Computed values

Formula & Symmetry & System & Theory & Remark & Result \\
\hline
IrSi & Pnma & Os impurity, rich limits from the elemental reference phases or the onset of spontaneous vacancy formation, neglecting secondary compound phases & optB86b-vdW on r²SCAN geometries & not checked against measurements & Ir-rich equilibrium activation enthalpy of interstitial diffusion, with its most stable site as the zero of energy 3.85 eV; Si-rich equilibrium activation enthalpy of interstitial diffusion, with its most stable site as the zero of energy 5.14 eV \\
RuSi & Pm$\bar{3}$m & Re impurity, rich limits from the elemental reference phases or the onset of spontaneous vacancy formation, neglecting secondary compound phases & optB86b-vdW on r²SCAN geometries & not checked against measurements & Ru-rich equilibrium activation enthalpy of interstitial diffusion, with its most stable site as the zero of energy 8.43 eV; Si-rich equilibrium activation enthalpy of interstitial diffusion, with its most stable site as the zero of energy 9.03 eV \\